{"compound": "BeTe(111)B/CaZn₂P₂(0001)", "method": "r²SCAN+rVV10 with HSE06 band edges", "Ev(BeTe) - Ev(CaZn₂P₂) [eV]": -1.11, "Ec(BeTe) - Ec(CaZn₂P₂) [eV]": -0.226}
{"compound": "KCl(100)/SrS₂(001)", "method": "r²SCAN+rVV10 with HSE06 band edges", "Ev(KCl) - Ev(SrS₂) [eV]": -0.976, "Ec(KCl) - Ec(SrS₂) [eV]": 3.24}
{"compound": "P-6m2 GaSe(0001) on Fd-3m Si(111), fit 2", "lab value": "the interface of Si with GaSe: valence band offset 0.74 eV (Si's edge is the higher, amorphous Si on cleaved GaSe, photoemission), conduction band offset 0.2 eV (in size, amorphous Si on cleaved GaSe, photoemission)", "method": "r²SCAN+rVV10 with HSE06 band edges", "Ev(GaSe) - Ev(Si) [eV]": -0.504, "Ec(GaSe) - Ec(Si) [eV]": 0.161}
{"compound": "CdZnTe₂(100) [zincblende (110)]/CaZrO₃(100)", "method": "r²SCAN+rVV10 with HSE06 band edges", "Ev(CdZnTe₂) - Ev(CaZrO₃) [eV]": 2.95, "Ec(CdZnTe₂) - Ec(CaZrO₃) [eV]": -1.15}
{"compound": "RbF(100)/bixbyite-type Pr₂O₃(100)", "method": "r²SCAN+rVV10 with HSE06 band edges", "remark": "4f levels left out", "Ev(RbF) - Ev(Pr₂O₃) [eV]": -3.24, "Ec(RbF) - Ec(Pr₂O₃) [eV]": -0.542}
{"compound": "CdBr₂(0001) [4H polytype]/AlInAs₂(112) [zincblende (110)]", "method": "r²SCAN+rVV10 with HSE06 band edges", "Ev(CdBr₂) - Ev(AlInAs₂) [eV]": -2.53, "Ec(CdBr₂) - Ec(AlInAs₂) [eV]": -0.0440}
{"compound": "Fm-3m NaF(100) on R-3m LaCuO2(11-20), fit 2", "method": "r²SCAN+rVV10 with HSE06 band edges", "Ev(NaF) - Ev(LaCuO₂) [eV]": -3.92, "Ec(NaF) - Ec(LaCuO₂) [eV]": 1.10}
{"compound": "CdCl₂(0001)/CdTe(100), fit 2", "method": "r²SCAN+rVV10 with HSE06 band edges", "Ev(CdCl₂) - Ev(CdTe) [eV]": -3.72, "Ec(CdCl₂) - Ec(CdTe) [eV]": -0.145}
{"compound": "LiBr(100)/CsPbCl₃(100)", "method": "r²SCAN+rVV10 with HSE06 band edges", "Ev(LiBr) - Ev(CsPbCl₃) [eV]": -1.69, "Ec(LiBr) - Ec(CsPbCl₃) [eV]": 2.89}
{"compound": "hexagonal Si₃N₄(101̄0)/TiO₂(100) (P4₂/mnm), fit 2", "method": "r²SCAN+rVV10 with HSE06 band edges", "Ev(Si₃N₄) - Ev(TiO₂) [eV]": 1.82, "Ec(Si₃N₄) - Ec(TiO₂) [eV]": 4.24}
{"compound": "NaCl(110)/CaTiO₃(100), fit 3", "method": "r²SCAN+rVV10 with HSE06 band edges", "Ev(NaCl) - Ev(CaTiO₃) [eV]": -1.28, "Ec(NaCl) - Ec(CaTiO₃) [eV]": 1.48}
{"compound": "Pnma Sb2S3(100) on Amm2 KNbO3(010)", "method": "r²SCAN+rVV10 with HSE06 band edges", "Ev(Sb₂S₃) - Ev(KNbO₃) [eV]": 1.68, "Ec(Sb₂S₃) - Ec(KNbO₃) [eV]": 0.171}